According to HSE06 on r²SCAN geometries, an O atom (neighbours Ga at 1.90 Å (which has 3 O), In at 2.12 Å (5 O), In at 2.47 Å (6 O); 3.36 Å from the defect) at an O vacancy holding one H (charge 0; as H on metal; the missing O was bonded to 3 In; nearest metals In at 1.9 Å, In at 2.3 Å, In at 2.8 Å, In at 3.1 Å and Ga at 3.1 Å) in a-InGaZnO (In:Ga:Zn = 4:1:1) (remark: a learned potential made the glass; the structure isn't a minimum in HSE06; this form is never the stable one in HSE06) has an integrated s spin density within the atom's PAW sphere of 0.008 electrons and an on-site p spin magnetisation within the PAW radius of 0.091 electrons. According to RPBE//rev-vdW-DF2, the splitting of surface-bound AlH(CH$_3$)$_2$ into adsorbed Al(CH$_3$)$_2$ and one hydrogen adatom on the aluminum-terminated (110) face of Al$_3$Ta precovered with 17.9 tantalum atoms per square nanometer (simulation cell of 1.4 nm² in the surface plane) (remark: it may split as it lands) has a reaction barrier measured from the adsorbed reactant of 0.11 eV. At the r²SCAN ΔSCF on r²SCAN+rVV10 geometries level, a C atom (in C2H5; bonded to 2 H and C, and to Si of the surface; one of 2 alike) of reacted GaEt3 (split into C2H5Ga (on N) and 2 × C2H5 (on Si)) on bare β-Si$_3$N$_4$ (0001) surface (0.67 nm⁻² coverage) (remark: its lab check passed, but had no case like this; the surface is metastable, as it has a lower form; other products may be lower) shows an E$_B$(C 1s) (adsorbate-free surface E$_{vac}$ = 0, calibrated to one experimental line) of 289.12 eV. According to optB88-vdW//rev-vdW-DF2, the reaction cyclo[C(CHCH2)CHCHCHCH]* → cyclo[C(CCH2)CHCHCHCH]* + H* on Ru/Si-terminated CsCl-type RuSi(110) precovered with 14.4 Si per nm² (simulation cell of 0.97 nm² in the surface plane) (remark: the same calculation in rev-vdW-DF2 missed its lab check on clean surfaces' barriers; the barrier may be too high, as the path starts above the reactants' lowest state; the surface itself rearranges; the layer rearranges into a higher form than its reference, and a lower one may exist) has a TS energy shift, covered minus clean surface, gas-referenced of 0.33 eV. According to DD-RSH-CAM, a Ce$_{\mathrm{In}}$ center in ordered In$_{0.125}$Al$_{0.875}$N (Cm) (alloy with an ordered atomic arrangement) has a shortest Ce–N separation, defect charge +1 of 2.13 angstrom, a Ce displacement from the ideal lattice site, charge state +1 of 0.04 angstrom, a shortest Ce–N separation, defect charge 0 of 2.22 angstrom and a Ce displacement from the ideal lattice site, charge state 0 of 0.03 angstrom. According to r²SCAN+rVV10, the reaction O-H* + Sn(NMe2)4 → O-Sn(NMe2)3* + HNMe2 (first ligand exchange) on hydroxylated β-Ga$_2$O$_3$(010), with 5.8 terminal OH and 5.8 bridging OH per nm² (periodic cell with a 1.37 nm² cross section) (remark: charges from the smooth valence density) has a Bader atomic charge on the reacting O centre at the saddle point of -1.30 e, a Bader atomic charge on the reacting H centre at the saddle point of 0.56 e, a Bader atomic charge on the reacting Sn centre at the saddle point of 2.13 e and a Bader atomic charge on the reacting N centre at the saddle point of -1.25 e. According to RPBE//rev-vdW-DF2, the step H$_2$O* → OH* + H* on hfac-precovered Ir(111) (1.9 hfac/nm²) (1.61 nm² cell, hfac: hexafluoroacetylacetonate) (remark: the layer rearranges into a higher form than its reference, and a lower one may exist) has an E$_a$ of the reverse step, with the products adsorbed apart as the reference of 0.53 eV. According to ωB97M-V/SMD//B3LYP-D4, the first transition state in the aqueous cleavage of the Si-H bond of Si(SiH3)F2-H (a cluster model of silicon) by F⁻ with NH4⁺ (3 further explicit waters, etchant at 1 mol/L, its parts already together, associative path; at this point: Si-F forms and Si-O forms) has a Wiberg bond order between the central Si and the leaving H of 0.84, an IAO partial charge of the central Si of 1.30 e and an IAO charge on the leaving H of -0.24 e. According to PBE0-D3(BJ)//ωB97X-D3(BJ), the gas-phase ligand exchange Rh(MeCp)(chd) + Al(CH3)3 → Rh(CH3)(chd) + Al(MeCp)(CH3)2 (chd: 1,3-cyclohexadiene) (remark: not checked against measurements) has an enthalpy change of the reaction at 298 K of 182.2 kJ mol⁻¹. At the HSE06 on r²SCAN geometries level, an O atom (bonded to 3 In and 1 Zn; 2.70 Å from the defect) at an O vacancy holding two H (charge 0; as two H on metals; the missing O was bonded to 2 In, 1 Ga and 1 Zn; nearest metals Zn at 2.1 Å, Ga at 2.1 Å, In at 2.2 Å, In at 2.3 Å and In at 3.4 Å) in a-InGaZnO (In:Ga:Zn = 5:1:3) (remark: such values missed their lab check; a learned potential made the glass) shows an oxygen-17 quadrupolar coupling C_Q of -4.23 MHz. At the transition-state theory with Eckart tunneling on PBE0-D3(BJ)//ωB97X-D3(BJ) level, the gas-phase oxidative addition Rh(C2H4)2(acac) + SiH2Cl2 → RhH(SiHCl2)(C2H4)2(acac) (acac: acetylacetonate) (remark: the same calculation in ωB97M-V missed its lab check on rates; may be far slower at low pressure) shows a log₁₀[k$_∞$(100 °C)/(cm³ molec⁻¹ s⁻¹)] of -16.4, a log₁₀[k$_∞$(200 °C)/(cm³ molec⁻¹ s⁻¹)] of -16.2, a log₁₀[k$_∞$(300 °C)/(cm³ molec⁻¹ s⁻¹)] of -16.1 and a log₁₀[k$_∞$(400 °C)/(cm³ molec⁻¹ s⁻¹)] of -16.0. At the DFT-HSE06 level, an O vacancy plus S close to the interface between orthorhombic-phase Hf$_{0.5}$Zr$_{0.5}$O$_2$(100) and amorphous SiO$_2$ (d = 0.7 Å from interface 1, in the o-Hf$_{0.5}$Zr$_{0.5}$O$_2$ region) (remark: one site in one model) shows a total spin magnetization in charge state 0 of 0.00 Bohr magnetons, a length of the shortest bond formed by the S atom, with Zr, charge state 0 of 2.380 angstrom and an IAO-based partial atomic charge on S at total charge 0 of -0.45 e.